Calculated properties

- rutile (titanium dioxide), substitutional iron on the titanium site, charge -1, spin 5/2, about D2h symmetry, nucleus: O with 3 Ti at 1.95 to 1.98 Å, 4.52 Å from the atom with the most spin, mean of 2 alike: HSE06 ¹⁷O isotropic hyperfine coupling constant -0.23 MHz, anisotropic ¹⁷O hyperfine coupling constant b (A∥ = a + 2b) -0.17 MHz, quadrupolar coupling constant χ of oxygen-17 1.65 MHz, electric field gradient asymmetry parameter 0.77, net unpaired spin inside the atomic Voronoi polyhedron 0.003 electrons, l = 1 component of the spin population in the atom's PAW sphere 0.001 electrons
- IrH(PF3)4 + HCl → IrCl(PF3)4 + H2 (gas-phase protonolysis): transition-state theory with Eckart tunneling on PW6B95-D3(BJ)//ωB97X-D3(BJ) (remark: the same calculation in ωB97M-V missed its lab check on rates; a lower saddle may exist) decadic logarithm of the reaction rate constant in cm³ per molecule per second at 100 °C in the high-pressure limit -37.0, decadic logarithm of the reaction rate constant in cm³ per molecule per second at 200 °C in the high-pressure limit -31.9, decadic logarithm of the reaction rate constant in cm³ per molecule per second at 300 °C in the high-pressure limit -28.5, decadic logarithm of the reaction rate constant in cm³ per molecule per second at 400 °C in the high-pressure limit -26.2
- gaseous SbHMe, name: hydrido(methyl)antimony: binary-encounter-Bethe (BEB) theory on G0W0 levels//ωB97X-D3(BJ) (remark: not checked against measurements) rate coefficient for ionization by electron impact (Maxwell–Boltzmann distribution, k_BT_e = 2 eV) 6e-16 m³/s, rate coefficient for ionization by electron impact (Maxwell–Boltzmann distribution, k_BT_e = 3 eV) 3.7e-15 m³/s, rate coefficient for ionization by electron impact (Maxwell–Boltzmann distribution, k_BT_e = 5 eV) 1.9e-14 m³/s, rate coefficient for ionization by electron impact (Maxwell–Boltzmann distribution, k_BT_e = 10 eV) 7.9e-14 m³/s
- clean MgO(100) surface, surface Mg atom (bonded to 5 O, and to F of the adsorbate; level with the adsorbate-free surface's top heavy atom) beside intact adsorbed hexafluoroacetylacetone (enol), adsorbate coverage of 0.71 per nm²: HSE06 ΔSCF on r2SCAN+rVV10 geometries (remark: its lab check passed, but had no case like this; its calibration, in a metal, may not carry over; at best metastable, as a reacted form is lower; a bond of the surface opens) Mg 2p3/2 BE (vs. E$_{vac}$ of the adsorbate-free surface, one-point calibration to experiment) 54.21 eV
- cubic yttria, substitutional silicon on the yttrium site, at the Y site with 6 O neighbors (average distance 2.28 Å), spin moment 0 μB in the -1 charge state and 1 μB in the -2 charge state, with the -1 charge state in a metastable structure: HISS (remark: it has rearranged away from the named sites; such values missed their lab check) reorganization energy in charge state -1, from the optimized geometry of charge state -2 1.12 eV, Huang–Rhys factor for lattice relaxation after the charge-state change -2 → -1, evaluated in charge state -1 28, effective phonon energy ħΩ in charge state -1, along the -1/-2 configuration coordinate 34 meV, reorganization energy in charge state -2, from the optimized geometry of charge state -1 1.13 eV, Huang–Rhys factor for lattice relaxation after the charge-state change -1 → -2, evaluated in charge state -2 28, effective phonon energy ħΩ in charge state -2, along the -1/-2 configuration coordinate 34 meV
- Ga$_{2}$O$_{3}$ (amorphous), reaction Ga-O + HCl → Ga-Cl + H-O of one molecule with one Ga-O bond, one scissile bond of 1.84 Å selected for a low-lying transition state, with 4 O around the target Ga and 3 Ga around the leaving O, whose other bonds are at 94° and 118° to it: r2SCAN on r2SCAN+rVV10 geometries (remark: the same calculation in r2SCAN+rVV10 missed its lab check on reaction energies; a learned potential made the glass; other bonds change too; the search is unsure in glasses with a metal; the molecule splits at another bond first; the attacked bond doesn't fully break) energy change on reaction, starting from the free gas and the gas-free glass (negative when favoured) -0.11 eV
- wurtzite gallium nitride, lithium–arsenic defect pair ($\mathrm{Li_{Ga}}$–$\mathrm{As_{N}}$), lowest-energy structure taken separately for each charge: HSEsol (remark: not checked against measurements) Ω$_{rel}$ for q = -2 with E$_{F}$ at the valence-band maximum 15.4 Å^3, charge-state -2 relaxation volume, Fermi level pinned to the conduction band edge 3.7 Å^3, linear strain dependence of the formation energy under in-plane biaxial tension on (001), defect charge -2, Fermi level pinned at the valence band edge -271 meV/%, strain derivative of the defect formation energy under uniaxial tension along [100], charge state -2, Fermi level at the VBM -91 meV/%
- reaction HCOOH* → HCO* + OH* on Mo(110) precovered with 2.3 acac per nm², 1.75 nm² cell, acac: acetylacetonate: rev-vdW-DF2 (remark: not checked against measurements; the layer rearranges into a higher form than its reference, and a lower one may exist; the layer rearranges into a lower form than its reference; the layer has a lower arrangement that the search missed) ΔE of reaction with adsorbates at infinite separation -1.45 eV
- TiB$_{2}$ (titanium diboride) [P6/mmm], chromium diffusion via vacancies, substitutional on the Ti site, paired with V_Ti: optB86b-vdW on r2SCAN geometries (remark: not checked against measurements; activation energies built on it missed their lab check) in-plane migration barrier, (001) plane 5.70 eV, upper limit on the migration energy for diffusion in all three dimensions 8.73 eV, peak energy of the highest impurity–vacancy exchange step, measured from the most strongly bound impurity–vacancy pair 5.20 eV
- interstitial H at the (11-21) twin boundary in WC-type TaN, one solute atom per 0.66 nm²: RPBE (remark: not checked against measurements) ΔW$_{sep}$ per solute atom (Rice-Wang), solute at the most stable site of either fracture surface, negative for embrittlement -1.67 eV
- reaction SiH2Cl2* → SiHCl2* + H* on Si-terminated CoSi2(111) precovered with 2.7 Me-amd per nm², 1.49 nm² cell, Me-amd: N,N'-dimethylacetamidinate: RPBE//rev-vdW-DF2 (remark: the layer rearranges into a lower form than its reference; the layer has a lower arrangement that the search missed) activation energy of the reverse reaction from the separately adsorbed products 0.69 eV
- O vacancy close to the interface between Al$_{2}$O$_{3}$ and 4H-SiC(0001), 5.4 Å into the amorphous Al2O3 from interface 1, the Si face, (0001), of 4H-SiC against Al2O3, total charge +1, reaction: H in the O vacancy → the vacancy + H on a nearby anion: r2SCAN (remark: one path at one site in one model; not checked against measurements) forward activation energy 2.29 eV
- amorphous indium gallium oxide with an atomic In:Ga ratio of 2:1, O atom (bonded to 3 In and 1 Ga at 1.95 to 2.39 Å), pristine, quenched model 4: LAK on r2SCAN geometries (remark: such values missed their lab check; a learned potential made the glass) electric quadrupole coupling constant C_Q of the O-17 nucleus 2.77 MHz
- W (tungsten) [Im-3m], periodically ordered alloy containing 1 Cu_W per 16 W lattice sites, W$_{15}$Cu (Pm-3m), neutral cell, [100] uniaxial tension with lateral and shear stresses relaxed: PBEsol true axial stress σ$_{t}$ under 1% tensile strain 3.62 GPa, true axial stress σ$_{t}$ under 2.5% tensile strain 8.55 GPa, true axial stress σ$_{t}$ under 5% tensile strain 15.5 GPa, true axial stress σ$_{t}$ under 7.5% tensile strain 20.6 GPa, true axial stress σ$_{t}$ under 10% tensile strain 23.0 GPa, true axial stress σ$_{t}$ under 12.5% tensile strain 23.3 GPa
- the reaction Si3H8* → SiH3SiH2* + SiH3* on Si-terminated tetragonal MoSi2(112) precovered with 8.1 Cl per nm², 1.24 nm² cell: harmonic transition-state theory on rev-vdW-DF2 (remark: this method missed its lab check on clean surfaces' barriers; the layer has a lower arrangement that the search missed; the surface itself rearranges; the layer rearranges into a higher form than its reference, and a lower one may exist; may include a further rebuilding of the surface; DFT didn't follow the whole path) log₁₀ of the reaction probability per gas-surface collision at 300 °C, without blocking by the layer -25.7
- non-crystalline SiO$_{2}$ bearing 4.1 surface OH groups per nm², reaction O-H* + O-BH2* → (O)2BH* + H2 (later ligand exchange; following O-H* + BH3 → O-BH2* + H2; the grafted B is bonded to one O and one OH of the surface), in-plane supercell area of 1.45 nm²: transition-state theory on r2SCAN+rVV10 (remark: this method missed its lab check on barriers; one patch of a glass that a learned potential made) barrier-crossing rate constant at 100 °C expressed as log10(k/s⁻¹) 0.6, barrier-crossing rate constant at 200 °C expressed as log10(k/s⁻¹) 3.2, barrier-crossing rate constant at 300 °C expressed as log10(k/s⁻¹) 4.9, barrier-crossing rate constant at 400 °C expressed as log10(k/s⁻¹) 6.1
- transfer of one hydrogen atom from HCOOH* to the surface, leaving HCOO*, on Ir(111) initially covered with 1.9 Cp rings/nm², in-plane cell area 1.61 nm²: RPBE//rev-vdW-DF2 (remark: the layer has a lower arrangement that the search missed; the reactant is unbound in this method, so this means little) activation energy (E$_{a}$) relative to the adsorbed reactant state 0.15 eV
- amorphous oxide with a metal composition of In:Ga:Zn = 4:1:1, Zn atom (neighbours O at 1.92, 1.97, 2.02 and 2.03 Å; nearest metal In at 2.91 Å; 1.92 Å from the defect) at an O vacancy (charge +2; the missing O was bonded to 2 In and 1 Zn; nearest metals Zn at 1.9 Å, In at 1.9 Å, In at 2.3 Å, In at 3.1 Å and In at 3.2 Å): r2SCAN (remark: such values missed their lab check; a learned potential made the glass) nuclear quadrupole coupling constant C_Q of ⁶⁷Zn -20.9 MHz, quadrupolar asymmetry parameter η$_{Q}$ 0.43
- single GaSe-type AlSe layer on a single HfSe$_{2}$ layer in parallel orientation and AbC AbbA registry, site letters run upward, cations lowercase and anions uppercase, layers constrained to equal in-plane lattice constants: r2SCAN+rVV10 (remark: not checked against measurements) interlayer spacing d (between the facing atomic planes) 3.230 Å, Δφ (electrostatic potential in vacuum, above minus below) 90.5 mV, interlayer shear phonon frequency with the layers treated as rigid 14.7 cm^-1, LB mode frequency (rigid-layer approximation) 27.7 cm^-1, areal density of electrons transferred from the bottom to the top layer -1.88 ×10¹² cm⁻²
- reaction Ti(CH3)2Cp2* → Ti(CH2)(CH3)Cp2* + H* on N/Ti-terminated TiN(100): r2SCAN+rVV10//rev-vdW-DF2 (remark: the same calculation in rev-vdW-DF2 missed its lab check) activation energy (E$_{a}$) relative to the adsorbed reactant state 1.22 eV, energy of the activated complex relative to the reactant in the gas phase 0.14 eV
- otherwise H-passivated (110) surface of Si, band of the Si-H stretch of SiH bonded to three Si (2 modes per cell) beside the reacting site before the step AsH3(g) → AsH2* + H* (at two bonded surface atoms (bare Si and bare Si)), in-plane cell area of 1.3 nm²: rev-vdW-DF2 harmonic vibrational frequency (intensity-weighted average) 2066 cm^-1
- gas-phase abstraction Ti(N(CH3)2)2Cl2 + O → Ti(CH3NCH2)(N(CH3)2)Cl2 + OH: transition-state theory with Eckart tunneling on PBE0-D3(BJ)//ωB97X-D3(BJ) (remark: not checked against measurements; in ωB97M-V at 300 °C it's limited by collisions, so only an upper bound; overstated, as the saddle lies below the reactants; the pair may be trapped as a complex) decadic logarithm of the reaction rate constant in cm³ per molecule per second at 100 °C in the high-pressure limit -9.2, decadic logarithm of the reaction rate constant in cm³ per molecule per second at 200 °C in the high-pressure limit -9.2, decadic logarithm of the reaction rate constant in cm³ per molecule per second at 300 °C in the high-pressure limit -9.1, decadic logarithm of the reaction rate constant in cm³ per molecule per second at 400 °C in the high-pressure limit -9.1
- polar orthorhombic (Pca21) HfO2 with La on 6.25% of the cation sites and Ta on 6.25% of the cation sites, (001) film at 0% biaxial strain, one quasi-random Hf28La2Ta2O64 cell, uniform polarization reversal through the tetragonal structure: r2SCAN (remark: not checked against measurements; the tetragonal structure is distorted) activation barrier for ferroelectric switching 55.2 meV per formula unit, end-point energy difference of the switching path (final minus initial) at fixed dopant arrangement -6.3 meV per formula unit, spontaneous polarization P$_{s}$ (half the switched charge along c) 49.4 μC cm⁻²
- gas-phase InF3 + SnCl4 ligand-exchange product complex before dissociation into InClF2 and SnCl3F, spin singlet: ωB97M-V//ωB97X-D3(BJ) (remark: not checked against measurements) relative enthalpy ΔH at 298 K (isolated reactants taken as zero) -146.3 kJ mol⁻¹
- post-reaction complex of the ligand exchange ZrH$_{3}$F + SiH$_{4}$ → ZrH$_{4}$ + SiH$_{3}$F in the gas phase, singlet spin state: ωB97X-D3(BJ) Zr–F separation for the bond that undergoes scission in the reaction 3.81 Å, Mayer bond order of the Zr–F bond broken in the reaction 0.03, Si–H separation for the bond that undergoes scission in the reaction 3.56 Å, Mayer bond order of the Si–H bond broken in the reaction 0.00, zirconium–hydrogen distance for the bond that the reaction forms 1.85 Å, zirconium-hydrogen bond order from Mayer analysis for the bond that the reaction forms 0.97
- a single Mo adatom on Al(111) with Mg in a quarter of its top layer: r2SCAN+rVV10 (remark: functionals disagree on its spin; the added element's arrangement is assumed) d$_{TS}$(ad–Al), shortest, lowest-barrier hop 2.34 Å, height above the topmost atom of the clean surface at the saddle point of the lowest-barrier hop 1.33 Å, absolute value of the Hirshfeld-projected spin moment on the adatom, easiest-hop TS 2.53 μ_B
- Rh_i in amorphous GeSe$_{2}$, total cell charge 0, mean over cells of the lowest-energy site: HSE06 on r2SCAN geometries (remark: not checked against measurements; a learned potential made the glass; the guest binds to a flaw of the glass in some cells; an electronic state is unsure) solution energy (atomic Rh reference) -5.51 eV
- amorphous InGaZnO4 (cooled at 3 K/ps), metal with the most spin at an O vacancy holding one H (charge 0; with one electron trapped on metals): HSE06 on r2SCAN geometries (remark: not checked against measurements; a learned potential made the glass; this method's Ga and In couplings were 30 to 70% too small in two measured radicals; the isotropic part lacks core polarization; such forms are almost never the stable ones; most sites may ionize in a larger cell; some sites have a separate and much higher structure than the next lower charge's) mean isotropic ⁶⁹Ga hyperfine coupling constant over 7 sites where that is Ga 1908 MHz, lowest ⁶⁹Ga Fermi-contact hyperfine coupling across 7 sites where that is Ga 1200 MHz, isotropic ⁶⁹Ga hyperfine coupling, highest of 7 sites where that is Ga 4167 MHz, 1σ scatter of the ⁶⁹Ga Fermi contact term A$_{iso}$ across 7 sites where that is Ga 1040 MHz
- (2×2)-O/Ru(0001) (0.25 ML, hcp hollow), Ti atom (in Br3Ti; bonded to 3 Br, and to O and 2 Ru of the surface) of reacted TiBr4 (split into Br3Ti (on O and Ru) and Br (on Ru)), adsorbate coverage of 0.99 per nm²: r2SCAN on r2SCAN+rVV10 geometries (remark: other products may be lower) Bader atomic charge q(Ti) in the electronic ground state 1.82 e, atoms-in-molecules (AIM) charge on Ti with the core vacancy present and its charge counted 1.47 e, core-hole-induced increase in the adsorbate's Bader electron count (overestimates CT) 1.20
- w-aluminum nitride, nitrogen–boron defect pair ($\mathrm{N_{i}}$–$\mathrm{B_{Al}}$), charge +2, spin 1/2, about Cs symmetry, nucleus: N with 1 N at 1.41 Å and 3 Al at 1.94 to 2.21 Å, 1.41 Å from the atom with the most spin: PBEsol on HSE06 geometries ¹⁴N Fermi contact hyperfine constant 0.39 MHz, ¹⁴N anisotropic hyperfine constant b (A∥ = a + 2b) 7.30 MHz, ¹⁴N quadrupole coupling constant e²qQ/h 5.12 MHz, net unpaired spin inside the atomic Voronoi polyhedron 0.130 electrons
- Ge(100)-(2×1), with one OH and one H on each dimer, and every OH on the same side of the row, recoil ejection of H from the surface, kick along the outward normal to the H atom, which has 1 H-Ge bond to the surface and lies 0.66 Å below the highest atom, 1.28 nm² cell at 0 K: r2SCAN pre-kick H-Ge surface-attachment bond length 1.54 Å, q$_{Bader}$ of the kicked H (before the kick) -0.26 e
- perovskite BaTiO3 with 4 Nd for Ba and 4 Al for Ti in 8 formula units, one quasi-random cell, stress-free, space group Cc, pseudocubic axes a ≤ b ≤ c: PBEsol (remark: not checked against measurements; includes local shifts around the defects) mean Ti polar displacement ⟨u$_{a}$⟩ 0.002 Å, avg. Ti polar shift ∥ b 0.002 Å, average polar displacement of Ti along c 0.007 Å, polarization P from ionic displacements and formal charges 1.9 μC cm⁻²